At the HSE03 level, the (100) surface of In4GaNAs4 (space group I-4) (13.6 Å film) shows an electron affinity of 4.12 eV.
According to HISS, the (10-10) surface of Hf6PtSe2 (space group P-62m) (6.4 Å film) has a calculated band gap of 0.00 eV.
According to HSE06, a (101) surface slab of Pd2AgCu3 (≈8-Å-thick layer, film plane {310} in the underlying cubic frame, outermost Cu exchanged for Ni) has a net magnetic moment of 0.12 μB per atom.
At the SevenNet-l3i5 (machine-learned potential) level, the Mn_Co defect in ZrCo2Zn (space group Fm-3m) (sublattice concentration 1/16) shows a substitution energy of 0.43 eV.
At the rVV10 level, the Cu_Zn defect in Mg2SnZnO4 (space group Pmm2) (sublattice concentration 1/4) shows a substitution energy of 1.78 eV.
At the PET-MAD-S 1.6 (machine-learned potential) level, Pd3As2 (space group Ibam) shows a shear modulus (Hill average) of 39.84 GPa, a Young's modulus (Hill average) of 108.8 GPa, a Poisson's ratio (Hill average) of 0.366, a longitudinal speed of sound in a polycrystal of 4.486 km/s, a transverse speed of sound in a polycrystal of 2.061 km/s and an elastic Debye temperature of 271.0 K.
According to B3PW91, Al5B20C2N23 (space group P1) (far pair) (remark: doubtful: the moment doesn't fit the electron count, so bands are partly filled on this k-mesh) has a calculated widest gap near the Fermi level of 3.046 eV, a calculated gap between filled and empty levels of 0.000 eV, a net spin moment of the cell of 1 μB and a largest spin moment on one atom of 0.332 μB.
According to r²SCAN+D4, a sheet of Ag2BrCl3 (space group Pm) (1 layer) has a density of states within about 0.2 eV of the Fermi level of 1.093 states/eV per atom.
According to r2SCAN, the (11-20) Ca3La2 surface (space group R-3m) (thickness t = 3.7 Å) has a surface energy of 0.70 J/m².
At the PBEsol level, the (11-20) Sr3Bi2 surface (space group P-3m1) (thickness t = 5.6 Å) shows an ionization potential of 3.23 eV.
According to r2SCAN, the Ag_Mg defect (site 2 of 2) in Mg4NiZn (space group Fmmm) (sublattice concentration 1/16) has a density of states within about 0.4 eV of the Fermi level of 0.393 states/eV per atom.
At the HSE06 level, the V_Mn^0 defect in Tl2MnSnTe4 (space group I-42m) (32-atom host supercell) (remark: not the ground state) shows a calculated widest gap near the Fermi level of 0.736 eV, a net spin moment of the cell of 15 μB and a largest spin moment on one atom of 4.623 μB.
According to MGGAC, Ca4FeNi2C5 (space group C2/m) (remark: not the ground state) has a net magnetic moment of 0.21 μB per atom.
At the r2SCAN level, the (111) Cr2Pt6B surface (space group Fm-3m) (thickness t = 4.6 Å) shows a net magnetic moment of 0.75 μB per atom.
At the vdW-DF3-opt1 level, the Co_V defect in body-centered cubic V (doped with 6.25% cobalt) shows a density of states within about 0.4 eV of the Fermi level of 1.443 states/eV per atom.
According to WC, the V_Ca^0 defect (9-fold site) in Ca5Bi3O12 (space group P-62m) (40-atom supercell, referenced to the pure elements) (remark: doubtful: it includes the strain energy of another functional's geometry) has a formation energy of 7.32 eV.
At the HSE03 level, Hf3TiS4Se4 (space group Cm) shows a calculated band gap of 0.78 eV.
According to PBEsol, the V_Se^0 defect in CuMnSeTe (space group Cm) (32-atom host supercell) has a mean outward shift of the defect site's first shell of neighbours of -0.654 Å and a largest shift of a host atom of 0.812 Å.
At the PBEsol level, the (010) surface of Mg2YNi (space group Cmcm) (9.9 Å film) shows a work function of 3.05 eV.
According to r2SCAN, the (11-20) Fe3Co2Ni2 surface (space group R3m) (thickness t = 4.9 Å) has a net magnetic moment of 2.05 μB per atom.
At the vdW-DF level, a neutral F vacancy (site 1 of 2) in InRhF6 (space group C2/m) (32-atom cell) shows a net spin moment of the cell of 1 μB and a largest spin moment on one atom of 0.793 μB.
According to LDA, Pb2GeBr6 (space group P-31m) has a hole mass (harmonic mean over directions) of 0.928 m_e.
According to HSE06, the V_N^0 defect (site 2 of 3) in anti-B-sesquioxide-type Mg3N2 (45-atom host supercell) (remark: doubtful: a hybrid seldom loses a moment, so this one has probably kept a false state from its start) has a calculated widest gap near the Fermi level of 1.834 eV, a calculated gap between filled and empty levels of 0.000 eV, a net spin moment of the cell of 0.000 μB and a largest spin moment on one atom of 0.000 μB. Measurements on undoped Mg3N2 (anti-bixbyite, Ia-3) find a band gap of 2.8 eV.
At the PBEsol level, Pt2NiCu3 (space group I41/amd) (remark: without LO-TO splitting) shows a highest zone-center phonon frequency of 245 cm⁻¹.